DFT results

| Compound | Space group | Theory | Remark | Energy of mixing from RuAgO4 and FeAgO4 in the I41/a structure [meV/atom] |
|---|---|---|---|---|
| Ag2RuFeO8 | I-4 | OFR2 | doubtful: the cell and its end members may not have kept one structure | -20.83 |